Relaxed structures from a DFT study of Si2Cl6 adsorbed on Co/Si-terminated CoSi(100) precovered with 2.6 acac per nm²

They can include metastable forms and reference structures, such as a clean host or a free molecule. Learned potentials proposed many of the starting structures, and made any amorphous part.

A slab (C20Cl6Co64H28O8Si66), relaxed in rev-vdW-DF2 with the first 64 atoms held:
192
Lattice="12.4992 0 0 0 12.4992 0 0 0 30" pbc="T T F"
Co 0 2.219 6
Co 6.25 2.219 6
Co 3.125 5.344 6
Co 9.374 5.344 6
Co 0 8.469 6
Co 6.25 8.469 6
Co 3.125 11.594 6
Co 9.374 11.594 6
Si 0.983 0 6.055
Si 7.232 0 6.055
Si 4.107 3.125 6.055
Si 10.357 3.125 6.055
Si 0.983 6.25 6.055
Si 7.232 6.25 6.055
Si 4.107 9.374 6.055
Si 10.357 9.374 6.055
Si 4.687 0.58 6.874
Si 10.937 0.58 6.874
Co 2.468 1.562 6.929
Co 8.718 1.562 6.929
Si 1.562 3.704 6.874
Si 7.812 3.704 6.874
Co 5.593 4.687 6.929
Co 11.842 4.687 6.929
Si 4.687 6.829 6.874
Si 10.937 6.829 6.874
Co 2.468 7.812 6.929
Co 8.718 7.812 6.929
Si 1.562 9.954 6.874
Si 7.812 9.954 6.874
Co 5.593 10.937 6.929
Co 11.842 10.937 6.929
Co 4.687 2.468 8.21
Co 10.937 2.468 8.21
Co 1.562 5.593 8.21
Co 7.812 5.593 8.21
Co 4.687 8.718 8.21
Co 10.937 8.718 8.21
Co 1.562 11.842 8.21
Co 7.812 11.842 8.21
Si 0.58 1.562 8.264
Si 6.829 1.562 8.264
Si 3.704 4.687 8.264
Si 9.954 4.687 8.264
Si 0.58 7.812 8.264
Si 6.829 7.812 8.264
Si 3.704 10.937 8.264
Si 9.954 10.937 8.264
Co 5.344 0 9.139
Co 11.594 0 9.139
Si 3.125 0.983 9.084
Si 9.374 0.983 9.084
Co 2.219 3.125 9.139
Co 8.469 3.125 9.139
Si 0 4.107 9.084
Si 6.25 4.107 9.084
Co 5.344 6.25 9.139
Co 11.594 6.25 9.139
Si 3.125 7.232 9.084
Si 9.374 7.232 9.084
Co 2.219 9.374 9.139
Co 8.469 9.374 9.139
Si 0 10.357 9.084
Si 6.25 10.357 9.084
Co 0.005 2.22 10.413
Co 6.271 2.22 10.419
Co 3.142 5.361 10.419
Co 9.387 5.356 10.418
Co 0.012 8.459 10.422
Co 6.244 8.458 10.433
Co 3.143 11.604 10.402
Co 9.398 11.615 10.42
Si 0.988 0.012 10.459
Si 7.241 0.003 10.486
Si 4.106 3.125 10.493
Si 10.347 3.124 10.508
Si 7.234 6.248 10.501
Si 0.977 6.25 10.497
Si 4.101 9.334 10.543
Si 10.355 9.358 10.5
Si 4.711 0.577 11.263
Si 10.951 0.568 11.3
Si 1.567 3.672 11.311
Si 7.825 3.694 11.323
Co 5.6 4.647 11.295
Co 11.838 4.644 11.309
Si 4.699 6.828 11.301
Si 10.934 6.812 11.299
Co 8.732 7.791 11.349
Si 1.57 9.936 11.289
Si 7.845 9.928 11.311
Co 11.845 10.898 11.289
Co 2.493 1.547 11.355
Co 8.737 1.561 11.39
Co 2.49 7.783 11.388
Co 5.61 10.849 11.352
Co 1.593 11.867 12.512
Co 7.866 11.854 12.549
Co 4.727 2.493 12.606
Co 10.971 2.472 12.625
Co 1.575 5.536 12.557
Co 7.851 5.579 12.587
Co 10.986 8.718 12.623
Si 3.687 11.005 12.709
Si 0.587 1.565 12.752
Si 6.85 1.577 12.798
Si 6.888 7.781 12.85
Co 4.712 8.68 12.827
Si 9.987 10.939 12.838
Si 3.712 4.617 12.871
Si 9.967 4.664 12.897
Si 0.619 7.813 12.86
Co 5.353 6.171 13.332
Co 11.621 6.197 13.337
Co 5.393 12.461 13.277
Si 0.11 10.319 13.423
Co 11.656 12.426 13.381
Co 2.172 2.997 13.518
Si 6.294 4.064 13.55
Si 3.189 6.986 13.528
Co 8.52 9.292 13.464
Co 2.241 9.38 13.467
Si 6.412 10.326 13.507
Si 3.324 0.88 13.572
Si 9.564 0.879 13.623
Co 8.4 3.062 13.552
Si 0.061 4.059 13.579
Si 9.485 7.145 13.639
C 4.796 9.145 14.938
O 5.625 10.316 15.029
O 2.816 0.837 15.216
C 1.824 1.832 15.197
C 8.088 1.947 15.244
O 2.73 7.15 15.181
C 3.378 9.481 15.223
H 0.269 0.321 15.277
O 9.157 1.032 15.294
O 8.511 9.801 15.339
H 6.691 0.302 15.394
O 0.135 4.235 15.445
O 6.194 4.226 15.396
O 9.184 6.951 15.38
C 2.365 8.498 15.352
C 2.266 3.175 15.578
C 8.398 3.34 15.61
H 6.516 8.019 15.615
H 3.194 10.476 15.646
C 0.547 1.268 15.792
H 5.943 1.885 15.773
H 12.191 1.951 15.774
H 4.975 7.101 15.754
C 5.442 8.093 15.841
C 6.861 1.292 15.851
H 0.306 8.157 15.923
H 3.274 3.26 15.995
C 1.315 4.133 15.999
C 7.33 4.183 16.035
H 9.375 3.509 16.074
H 11.558 6.005 16.173
C 1.201 8.687 16.284
C 9.959 7.377 16.38
C 9.103 9.737 16.447
H 0.955 9.753 16.384
H 0.773 0.992 16.838
H 7.087 1.116 16.919
H 1.29 6.062 16.926
H 7.478 6.111 16.912
H 5.34 8.429 16.892
C 9.925 8.648 16.889
H 9.225 11.831 16.866
C 10.858 6.339 16.956
C 1.601 5.037 17.15
C 7.401 5.06 17.237
H 10.289 5.44 17.239
H 1.458 8.298 17.287
H 2.669 5.025 17.403
C 8.903 10.907 17.374
H 7.825 11.018 17.572
Cl 4.718 11.682 17.669
H 6.462 4.963 17.803
H 11.423 6.707 17.822
H 10.518 8.826 17.787
H 8.251 4.816 17.884
H 1.026 4.683 18.025
H 9.436 10.788 18.326
Cl 0.418 11.378 18.818
Cl 3.129 1.894 18.851
Si 3.836 0.019 19.298
Cl 2.667 9.211 20.019
Si 2.06 11.172 20.032
Cl 5.203 0.166 20.823
Cl 1.535 11.708 21.94

A slab (C20Cl6Co64H28O8Si66), relaxed in rev-vdW-DF2 with the first 64 atoms held:
192
Lattice="12.4992 0 0 0 12.4992 0 0 0 30" pbc="T T F"
Co 0 2.219 6
Co 6.25 2.219 6
Co 3.125 5.344 6
Co 9.374 5.344 6
Co 0 8.469 6
Co 6.25 8.469 6
Co 3.125 11.594 6
Co 9.374 11.594 6
Si 0.983 0 6.055
Si 7.232 0 6.055
Si 4.107 3.125 6.055
Si 10.357 3.125 6.055
Si 0.983 6.25 6.055
Si 7.232 6.25 6.055
Si 4.107 9.374 6.055
Si 10.357 9.374 6.055
Si 4.687 0.58 6.874
Si 10.937 0.58 6.874
Co 2.468 1.562 6.929
Co 8.718 1.562 6.929
Si 1.562 3.704 6.874
Si 7.812 3.704 6.874
Co 5.593 4.687 6.929
Co 11.842 4.687 6.929
Si 4.687 6.829 6.874
Si 10.937 6.829 6.874
Co 2.468 7.812 6.929
Co 8.718 7.812 6.929
Si 1.562 9.954 6.874
Si 7.812 9.954 6.874
Co 5.593 10.937 6.929
Co 11.842 10.937 6.929
Co 4.687 2.468 8.21
Co 10.937 2.468 8.21
Co 1.562 5.593 8.21
Co 7.812 5.593 8.21
Co 4.687 8.718 8.21
Co 10.937 8.718 8.21
Co 1.562 11.842 8.21
Co 7.812 11.842 8.21
Si 0.58 1.562 8.264
Si 6.829 1.562 8.264
Si 3.704 4.687 8.264
Si 9.954 4.687 8.264
Si 0.58 7.812 8.264
Si 6.829 7.812 8.264
Si 3.704 10.937 8.264
Si 9.954 10.937 8.264
Co 5.344 0 9.139
Co 11.594 0 9.139
Si 3.125 0.983 9.084
Si 9.374 0.983 9.084
Co 2.219 3.125 9.139
Co 8.469 3.125 9.139
Si 0 4.107 9.084
Si 6.25 4.107 9.084
Co 5.344 6.25 9.139
Co 11.594 6.25 9.139
Si 3.125 7.232 9.084
Si 9.374 7.232 9.084
Co 2.219 9.374 9.139
Co 8.469 9.374 9.139
Si 0 10.357 9.084
Si 6.25 10.357 9.084
Co 0.016 2.22 10.426
Co 6.266 2.221 10.42
Co 9.4 5.337 10.413
Co 3.148 5.352 10.425
Co 0.025 8.468 10.411
Co 6.256 8.469 10.417
Co 3.143 11.6 10.427
Co 9.388 11.603 10.42
Si 0.996 0.007 10.483
Si 7.231 0.002 10.486
Si 4.11 3.118 10.5
Si 10.361 3.115 10.49
Si 0.991 6.24 10.483
Si 7.239 6.235 10.483
Si 4.1 9.37 10.494
Si 10.365 9.379 10.474
Si 4.684 0.554 11.312
Si 10.965 0.552 11.326
Co 2.486 1.547 11.342
Si 1.579 3.674 11.329
Si 7.836 3.67 11.318
Co 11.85 4.641 11.341
Co 5.608 4.662 11.336
Si 4.703 6.816 11.312
Si 10.947 6.817 11.276
Co 8.714 7.821 11.316
Si 1.592 9.946 11.313
Si 7.82 9.935 11.308
Co 5.605 10.9 11.309
Co 11.85 10.935 11.302
Co 8.721 1.527 11.356
Co 2.481 7.794 11.369
Co 4.73 2.444 12.601
Co 10.971 2.445 12.586
Co 1.584 5.578 12.567
Co 7.855 5.565 12.577
Co 4.692 8.735 12.605
Co 10.965 8.745 12.574
Co 7.85 11.794 12.578
Co 1.612 11.864 12.592
Si 6.851 7.808 12.75
Si 0.614 1.526 12.821
Si 6.832 1.526 12.832
Si 9.963 4.616 12.85
Si 3.745 4.68 12.821
Si 0.589 7.776 12.765
Si 9.953 10.898 12.803
Si 3.693 10.919 12.855
Co 5.421 6.213 13.428
Co 11.559 6.225 13.355
Si 9.448 7.119 13.405
Si 0.086 10.276 13.402
Co 5.374 12.403 13.389
Si 9.477 0.876 13.539
Co 2.269 3.012 13.475
Co 8.455 2.988 13.502
Si 6.304 10.293 13.465
Co 11.633 12.33 13.532
Si 6.326 4.042 13.554
Si 0.106 4.095 13.616
Si 3.239 7.078 13.583
Co 2.144 9.315 13.581
Si 3.259 0.926 13.677
Co 8.435 9.212 13.732
H 11.769 2.004 14.735
H 8.798 3.295 15.065
O 9.13 0.532 15.249
O 2.797 7.108 15.236
O 2.537 3.566 15.271
O 6.021 3.83 15.336
O 3.367 0.541 15.388
O 12.319 4.249 15.367
C 2.627 8.499 15.383
C 7.974 2.542 15.516
H 0.521 8.216 15.472
C 1.29 8.995 15.495
O 11.686 12.273 15.507
Cl 6.099 6.74 15.631
H 4.707 8.857 15.619
Si 7.753 8.365 15.696
Cl 9.618 9.928 15.675
C 11.861 2.037 15.819
C 8.412 1.288 16.015
H 3.688 10.254 16.034
C 6.811 3.143 16.089
C 3.769 9.166 16.08
C 11.754 0.732 16.34
C 12.115 3.3 16.279
Cl 11.032 6.744 16.435
C 2.845 3.426 16.481
C 1.057 10.029 16.546
O 1.546 11.148 16.532
C 3.468 0.955 16.632
H 2.208 5.426 16.936
C 3.164 2.202 17.14
H 3.937 5.166 17.051
H 3.8 8.839 17.138
Cl 6.75 9.593 17.124
H 4.904 11.93 17.083
Si 9.18 7.253 17.238
C 8.066 0.616 17.311
C 2.961 4.704 17.276
H 8.553 12.134 17.324
H 6.982 0.454 17.407
H 11.67 9.537 17.424
C 6.361 3.035 17.509
H 5.664 2.192 17.627
C 4.042 12.421 17.559
C 12.172 3.751 17.705
C 0.233 9.538 17.714
H 3.29 11.642 17.744
C 11.707 0.396 17.802
H 5.808 3.95 17.755
H 0.201 4.707 17.786
H 11.198 11.934 17.944
Cl 8.471 5.427 17.961
H 0.486 8.502 17.982
H 11.15 3.904 18.089
H 0.239 0.295 18.178
H 8.392 1.207 18.178
H 3.338 2.302 18.213
H 7.193 2.912 18.206
H 0.168 3 18.334
H 11.196 1.178 18.378
H 2.891 4.534 18.359
H 4.345 0.357 18.52
H 0.372 10.201 18.576
Cl 9.558 8.347 18.961

A slab (C20Cl6Co64H28O8Si66), relaxed in rev-vdW-DF2 with the first 64 atoms held:
192
Lattice="12.4992 0 0 0 12.4992 0 0 0 30" pbc="T T F"
Co 0 2.219 6
Co 6.25 2.219 6
Co 3.125 5.344 6
Co 9.374 5.344 6
Co 0 8.469 6
Co 6.25 8.469 6
Co 3.125 11.594 6
Co 9.374 11.594 6
Si 0.983 0 6.055
Si 7.232 0 6.055
Si 4.107 3.125 6.055
Si 10.357 3.125 6.055
Si 0.983 6.25 6.055
Si 7.232 6.25 6.055
Si 4.107 9.374 6.055
Si 10.357 9.374 6.055
Si 4.687 0.58 6.874
Si 10.937 0.58 6.874
Co 2.468 1.562 6.929
Co 8.718 1.562 6.929
Si 1.562 3.704 6.874
Si 7.812 3.704 6.874
Co 5.593 4.687 6.929
Co 11.842 4.687 6.929
Si 4.687 6.829 6.874
Si 10.937 6.829 6.874
Co 2.468 7.812 6.929
Co 8.718 7.812 6.929
Si 1.562 9.954 6.874
Si 7.812 9.954 6.874
Co 5.593 10.937 6.929
Co 11.842 10.937 6.929
Co 4.687 2.468 8.21
Co 10.937 2.468 8.21
Co 1.562 5.593 8.21
Co 7.812 5.593 8.21
Co 4.687 8.718 8.21
Co 10.937 8.718 8.21
Co 1.562 11.842 8.21
Co 7.812 11.842 8.21
Si 0.58 1.562 8.264
Si 6.829 1.562 8.264
Si 3.704 4.687 8.264
Si 9.954 4.687 8.264
Si 0.58 7.812 8.264
Si 6.829 7.812 8.264
Si 3.704 10.937 8.264
Si 9.954 10.937 8.264
Co 5.344 0 9.139
Co 11.594 0 9.139
Si 3.125 0.983 9.084
Si 9.374 0.983 9.084
Co 2.219 3.125 9.139
Co 8.469 3.125 9.139
Si 0 4.107 9.084
Si 6.25 4.107 9.084
Co 5.344 6.25 9.139
Co 11.594 6.25 9.139
Si 3.125 7.232 9.084
Si 9.374 7.232 9.084
Co 2.219 9.374 9.139
Co 8.469 9.374 9.139
Si 0 10.357 9.084
Si 6.25 10.357 9.084
Co 0.007 2.222 10.414
Co 6.269 2.22 10.419
Co 3.139 5.361 10.423
Co 9.389 5.356 10.417
Co 0.014 8.457 10.422
Co 6.243 8.457 10.432
Co 3.144 11.605 10.4
Co 9.399 11.614 10.419
Si 0.988 0.013 10.456
Si 7.242 0.004 10.483
Si 4.105 3.128 10.496
Si 10.349 3.125 10.507
Si 0.979 6.248 10.506
Si 7.232 6.248 10.495
Si 4.101 9.334 10.542
Si 10.357 9.358 10.498
Si 4.713 0.58 11.261
Si 10.952 0.567 11.3
Si 1.57 3.672 11.318
Si 7.822 3.692 11.319
Co 11.841 4.644 11.315
Co 5.596 4.65 11.297
Si 4.695 6.828 11.306
Si 10.941 6.81 11.3
Co 8.732 7.79 11.346
Si 1.569 9.936 11.288
Si 7.847 9.93 11.306
Co 5.611 10.85 11.347
Co 11.844 10.898 11.29
Co 2.495 1.547 11.355
Co 8.737 1.56 11.386
Co 2.489 7.785 11.397
Co 1.593 11.866 12.505
Co 7.87 11.859 12.544
Co 4.729 2.498 12.612
Co 10.969 2.467 12.623
Co 1.575 5.531 12.576
Co 7.846 5.577 12.574
Co 10.985 8.713 12.619
Si 0.586 1.564 12.747
Si 3.688 11.006 12.702
Si 6.85 1.577 12.798
Si 6.881 7.784 12.838
Co 4.711 8.687 12.826
Si 9.989 10.937 12.841
Si 3.709 4.617 12.891
Si 9.966 4.659 12.887
Si 0.617 7.809 12.867
Co 5.347 6.177 13.34
Co 5.398 12.459 13.271
Co 11.619 6.188 13.351
Si 0.108 10.317 13.421
Co 11.658 12.424 13.384
Co 2.175 2.981 13.531
Co 8.401 3.06 13.542
Si 3.183 7 13.546
Co 8.518 9.297 13.454
Co 2.241 9.393 13.473
Si 6.42 10.33 13.498
Si 3.332 0.875 13.564
Si 9.56 0.876 13.622
Si 0.059 4.043 13.596
Si 6.296 4.072 13.555
Si 9.47 7.13 13.599
C 4.813 9.173 14.932
O 5.646 10.339 15.021
H 0.293 0.253 15.232
O 2.839 0.802 15.209
C 1.834 1.781 15.197
C 8.09 1.957 15.244
O 2.721 7.201 15.201
C 3.404 9.525 15.221
O 9.146 1.026 15.292
O 9.121 7.009 15.332
O 8.473 9.796 15.335
H 6.665 0.336 15.416
O 6.237 4.27 15.408
C 2.378 8.558 15.366
O 0.104 4.149 15.467
C 2.252 3.124 15.598
C 8.428 3.349 15.588
H 6.525 8.03 15.599
H 3.243 10.524 15.646
H 11.704 6.325 15.738
C 0.563 1.188 15.775
H 5.948 1.935 15.783
H 12.205 1.867 15.778
H 4.974 7.132 15.759
C 5.455 8.118 15.835
C 6.855 1.326 15.863
H 3.253 3.216 16.031
H 9.418 3.516 16.023
C 1.28 4.056 16.031
C 7.388 4.224 16.017
H 0.314 8.308 15.97
C 9.982 7.412 16.27
C 1.24 8.778 16.325
C 9.047 9.719 16.452
H 1.057 9.854 16.46
C 11.033 6.426 16.621
H 1.727 5.994 16.737
H 0.792 0.88 16.812
H 10.619 5.421 16.785
H 7.081 1.156 16.933
H 7.33 6.156 16.918
H 5.368 8.464 16.884
C 9.912 8.647 16.856
H 9.113 11.801 16.912
C 1.56 4.987 17.157
C 7.517 5.111 17.207
H 1.497 8.344 17.31
C 8.805 10.862 17.4
H 11.639 6.74 17.48
H 7.72 10.943 17.579
H 2.457 4.687 17.713
H 8.501 5.026 17.682
H 10.55 8.826 17.723
H 0.696 5.03 17.835
H 6.741 4.828 17.939
Cl 10.327 1.772 18.108
H 9.327 10.739 18.357
Cl 0.633 2.426 19.81
Si 11.131 2.006 19.967
Cl 10.433 5.527 20.067
Cl 8.015 3.417 20.997
Si 10.034 3.767 21.047
Cl 10.877 0.286 21.053
Cl 10.661 3.915 22.99

A slab (C20Cl6Co64H28O8Si66), relaxed in rev-vdW-DF2 with the first 64 atoms held:
192
Lattice="12.4992 0 0 0 12.4992 0 0 0 30" pbc="T T F"
Co 0 2.219 6
Co 6.25 2.219 6
Co 3.125 5.344 6
Co 9.374 5.344 6
Co 0 8.469 6
Co 6.25 8.469 6
Co 3.125 11.594 6
Co 9.374 11.594 6
Si 0.983 0 6.055
Si 7.232 0 6.055
Si 4.107 3.125 6.055
Si 10.357 3.125 6.055
Si 0.983 6.25 6.055
Si 7.232 6.25 6.055
Si 4.107 9.374 6.055
Si 10.357 9.374 6.055
Si 4.687 0.58 6.874
Si 10.937 0.58 6.874
Co 2.468 1.562 6.929
Co 8.718 1.562 6.929
Si 1.562 3.704 6.874
Si 7.812 3.704 6.874
Co 5.593 4.687 6.929
Co 11.842 4.687 6.929
Si 4.687 6.829 6.874
Si 10.937 6.829 6.874
Co 2.468 7.812 6.929
Co 8.718 7.812 6.929
Si 1.562 9.954 6.874
Si 7.812 9.954 6.874
Co 5.593 10.937 6.929
Co 11.842 10.937 6.929
Co 4.687 2.468 8.21
Co 10.937 2.468 8.21
Co 1.562 5.593 8.21
Co 7.812 5.593 8.21
Co 4.687 8.718 8.21
Co 10.937 8.718 8.21
Co 1.562 11.842 8.21
Co 7.812 11.842 8.21
Si 0.58 1.562 8.264
Si 6.829 1.562 8.264
Si 3.704 4.687 8.264
Si 9.954 4.687 8.264
Si 0.58 7.812 8.264
Si 6.829 7.812 8.264
Si 3.704 10.937 8.264
Si 9.954 10.937 8.264
Co 5.344 0 9.139
Co 11.594 0 9.139
Si 3.125 0.983 9.084
Si 9.374 0.983 9.084
Co 2.219 3.125 9.139
Co 8.469 3.125 9.139
Si 0 4.107 9.084
Si 6.25 4.107 9.084
Co 5.344 6.25 9.139
Co 11.594 6.25 9.139
Si 3.125 7.232 9.084
Si 9.374 7.232 9.084
Co 2.219 9.374 9.139
Co 8.469 9.374 9.139
Si 0 10.357 9.084
Si 6.25 10.357 9.084
Co 0.014 2.219 10.425
Co 6.267 2.214 10.414
Co 3.15 5.349 10.421
Co 9.402 5.34 10.408
Co 0.02 8.478 10.414
Co 6.258 8.48 10.42
Co 3.137 11.589 10.424
Co 9.388 11.604 10.428
Si 4.113 3.122 10.472
Si 10.36 3.118 10.486
Si 0.99 6.234 10.484
Si 7.242 6.242 10.476
Si 4.1 9.366 10.498
Si 10.364 9.393 10.482
Si 0.987 12.486 10.504
Si 7.234 12.498 10.487
Si 4.685 0.539 11.321
Si 10.957 0.561 11.325
Co 2.468 1.551 11.322
Si 1.58 3.682 11.33
Si 7.83 3.671 11.306
Co 11.862 4.646 11.331
Co 5.611 4.66 11.318
Si 4.709 6.808 11.307
Si 10.938 6.823 11.271
Co 2.483 7.782 11.349
Co 8.714 7.827 11.32
Si 1.586 9.92 11.343
Si 7.82 9.945 11.318
Co 5.595 10.911 11.335
Co 11.864 10.928 11.343
Co 8.712 1.531 11.357
Co 4.719 2.446 12.55
Co 10.963 2.477 12.581
Co 1.606 5.587 12.583
Co 7.86 5.571 12.56
Co 4.71 8.709 12.617
Co 10.954 8.747 12.568
Co 1.605 11.803 12.628
Co 7.836 11.806 12.598
Si 0.572 7.809 12.736
Si 6.861 7.808 12.745
Si 0.601 1.543 12.811
Si 6.816 1.5 12.841
Si 9.963 4.637 12.821
Si 3.755 4.653 12.823
Si 3.694 10.851 12.837
Si 9.958 10.915 12.826
Co 11.564 6.236 13.334
Co 5.456 6.189 13.41
Si 9.458 7.133 13.428
Si 3.187 0.926 13.51
Co 2.267 2.998 13.502
Co 8.449 3.007 13.485
Si 6.319 4.012 13.525
Si 6.286 10.287 13.496
Co 5.336 12.369 13.482
Co 11.619 12.411 13.485
Si 9.471 0.905 13.555
Si 0.111 4.131 13.613
Si 3.272 7.026 13.56
Co 2.218 9.208 13.601
Si 0.027 10.281 13.6
Co 8.428 9.237 13.714
H 11.772 2.13 14.741
H 8.86 3.45 14.967
O 4.013 0.517 15.09
H 0.934 7.61 15.181
O 9.2 0.659 15.306
O 6.015 3.815 15.31
O 0.003 9.916 15.274
O 2.457 3.368 15.358
O 12.251 4.383 15.362
O 3.289 6.631 15.428
C 1.742 8.326 15.412
C 8.066 2.69 15.499
C 1.354 9.677 15.477
O 11.79 12.413 15.46
Cl 6.242 6.667 15.628
Si 7.732 8.384 15.662
Cl 9.397 10.143 15.666
C 11.851 2.167 15.828
H 1.843 11.718 15.871
C 8.583 1.496 16.074
C 6.901 3.275 16.082
C 2.805 7.618 16.08
H 3.156 10.556 16.229
C 11.865 0.847 16.317
C 12.009 3.449 16.282
C 2.073 10.722 16.269
C 4.089 0.848 16.374
C 2.838 3.096 16.52
H 5.943 12.325 16.589
Cl 11.117 7.193 16.671
Cl 6.452 9.556 16.926
C 3.464 1.899 17.004
C 5 12.45 17.144
H 2.039 4.981 17.161
H 4.571 11.443 17.228
H 1.733 10.685 17.322
Si 9.216 7.643 17.36
H 4.089 8.651 17.394
H 8.915 0.006 17.546
C 8.471 1.008 17.49
C 6.55 3.334 17.535
C 2.725 4.214 17.534
C 3.289 7.89 17.455
C 11.858 3.936 17.685
H 6.07 4.307 17.708
H 3.72 4.674 17.655
C 12.038 0.435 17.754
H 7.435 0.947 17.841
H 5.817 2.556 17.797
H 10.805 4.216 17.857
H 12.456 4.836 17.866
H 3.751 6.992 17.884
H 11.823 11.862 17.852
H 0.58 0.622 18.068
H 3.644 1.92 18.081
H 2.487 8.28 18.096
H 5.202 0.324 18.155
H 9.006 1.689 18.172
H 7.424 3.252 18.185
Cl 8.575 5.89 18.322
H 11.383 1.008 18.425
H 12.126 3.154 18.408
H 2.401 3.848 18.52
Cl 9.459 8.982 18.931

A slab (C20Cl6Co64H28O8Si66), relaxed in rev-vdW-DF2 with the first 64 atoms held:
192
Lattice="12.4992 0 0 0 12.4992 0 0 0 30" pbc="T T F"
Co 0 2.219 6
Co 6.25 2.219 6
Co 3.125 5.344 6
Co 9.374 5.344 6
Co 0 8.469 6
Co 6.25 8.469 6
Co 3.125 11.594 6
Co 9.374 11.594 6
Si 0.983 0 6.055
Si 7.232 0 6.055
Si 4.107 3.125 6.055
Si 10.357 3.125 6.055
Si 0.983 6.25 6.055
Si 7.232 6.25 6.055
Si 4.107 9.374 6.055
Si 10.357 9.374 6.055
Si 4.687 0.58 6.874
Si 10.937 0.58 6.874
Co 2.468 1.562 6.929
Co 8.718 1.562 6.929
Si 1.562 3.704 6.874
Si 7.812 3.704 6.874
Co 5.593 4.687 6.929
Co 11.842 4.687 6.929
Si 4.687 6.829 6.874
Si 10.937 6.829 6.874
Co 2.468 7.812 6.929
Co 8.718 7.812 6.929
Si 1.562 9.954 6.874
Si 7.812 9.954 6.874
Co 5.593 10.937 6.929
Co 11.842 10.937 6.929
Co 4.687 2.468 8.21
Co 10.937 2.468 8.21
Co 1.562 5.593 8.21
Co 7.812 5.593 8.21
Co 4.687 8.718 8.21
Co 10.937 8.718 8.21
Co 1.562 11.842 8.21
Co 7.812 11.842 8.21
Si 0.58 1.562 8.264
Si 6.829 1.562 8.264
Si 3.704 4.687 8.264
Si 9.954 4.687 8.264
Si 0.58 7.812 8.264
Si 6.829 7.812 8.264
Si 3.704 10.937 8.264
Si 9.954 10.937 8.264
Co 5.344 0 9.139
Co 11.594 0 9.139
Si 3.125 0.983 9.084
Si 9.374 0.983 9.084
Co 2.219 3.125 9.139
Co 8.469 3.125 9.139
Si 0 4.107 9.084
Si 6.25 4.107 9.084
Co 5.344 6.25 9.139
Co 11.594 6.25 9.139
Si 3.125 7.232 9.084
Si 9.374 7.232 9.084
Co 2.219 9.374 9.139
Co 8.469 9.374 9.139
Si 0 10.357 9.084
Si 6.25 10.357 9.084
Co 0.029 2.236 10.416
Co 6.277 2.227 10.418
Co 9.368 5.339 10.428
Co 3.145 5.361 10.439
Co 0.013 8.472 10.416
Co 6.252 8.467 10.423
Co 3.137 11.594 10.417
Co 9.386 11.588 10.414
Si 4.113 3.135 10.461
Si 10.372 3.129 10.477
Si 7.218 6.224 10.533
Si 0.995 6.251 10.507
Si 4.1 9.375 10.492
Si 10.353 9.362 10.505
Si 0.983 12.491 10.481
Si 7.231 12.493 10.486
Si 4.72 0.533 11.308
Si 10.943 0.579 11.269
Co 8.734 1.535 11.297
Co 2.463 1.558 11.305
Si 1.602 3.701 11.33
Si 7.833 3.687 11.296
Co 11.883 4.664 11.329
Si 4.688 6.813 11.339
Si 10.967 6.808 11.317
Si 1.561 9.922 11.341
Si 7.817 9.943 11.271
Co 11.849 10.91 11.312
Co 5.604 4.654 11.363
Co 8.736 7.728 11.369
Co 2.464 7.801 11.362
Co 5.593 10.918 11.358
Co 4.707 2.422 12.515
Co 11.013 2.497 12.575
Co 1.622 5.596 12.634
Co 4.682 8.733 12.594
Co 10.996 8.729 12.599
Co 1.585 11.838 12.585
Co 7.832 11.853 12.587
Si 9.993 4.659 12.738
Si 0.626 1.562 12.827
Co 7.826 5.496 12.758
Si 6.8 7.852 12.752
Si 3.701 10.882 12.815
Si 6.837 1.483 12.851
Si 3.727 4.702 12.859
Si 0.595 7.776 12.86
Si 9.986 10.943 12.88
Co 11.581 0.01 13.34
Co 8.503 9.334 13.288
Si 3.205 0.876 13.388
Si 9.484 0.934 13.423
Co 8.498 3.011 13.392
Si 6.287 3.838 13.447
Co 2.295 2.986 13.501
Co 11.613 6.113 13.465
Co 5.401 6.187 13.48
Co 2.202 9.251 13.547
Si 0.138 4.021 13.583
Si 9.514 7.203 13.551
Si 6.392 10.237 13.567
Si 0.034 10.396 13.571
Co 5.341 12.401 13.604
Si 3.279 7.19 13.69
C 7.925 5.771 14.852
O 5.884 3.822 15.113
O 8.774 6.903 15.065
H 8.123 3.563 15.257
C 6.544 6.106 15.301
C 1.105 9.193 15.312
O 0.17 10.243 15.277
O 6.316 10.31 15.286
O 2.284 3.184 15.412
H 9.617 4.557 15.417
O 11.434 5.897 15.387
C 5.61 5.094 15.545
H 4.096 11.327 15.541
C 6.148 11.71 15.453
C 12.486 3.794 15.561
C 8.54 4.558 15.569
O 3.436 7.387 15.572
C 2.489 9.569 15.554
C 4.81 12.141 15.622
H 11.925 2.846 15.727
H 8.26 12.024 15.661
H 6.431 7.063 15.819
H 11.976 7.893 15.769
H 2.597 10.585 15.928
H 1.076 7.125 16.021
H 2.215 0.453 16.139
H 7.247 0.96 16.084
C 1.352 3.573 16.145
C 11.714 4.94 16.138
C 0.506 8.058 16.093
C 3.379 8.584 16.065
C 7.322 12.366 16.117
H 3.589 4.988 16.273
C 4.351 0.704 16.548
H 8.33 4.598 16.657
C 4.609 5.091 16.653
H 5.292 9.139 16.78
C 2.907 0.521 16.998
O 5.052 1.594 17.018
H 0.471 8.385 17.15
C 4.299 8.888 17.199
H 7.33 12.057 17.18
H 4.833 4.198 17.26
H 4.675 5.993 17.267
C 1.651 3.83 17.592
C 11.203 4.995 17.551
H 10.351 5.685 17.598
H 2.813 12.075 17.559
H 2.61 1.341 17.657
H 2.643 3.443 17.847
H 1.647 4.919 17.777
H 4.412 8.009 17.848
H 3.952 9.747 17.788
H 10.912 3.997 17.913
H 0.884 3.387 18.242
H 11.983 5.375 18.23
Cl 11.685 0.784 18.7
Si 12.317 1.088 20.627
Cl 1.759 0.459 20.809
Cl 12.215 3.094 21.061
Cl 11.01 10.421 21.668
Cl 9.044 0.614 21.984
Si 10.959 12.413 22.131
Cl 11.661 0.203 24.032
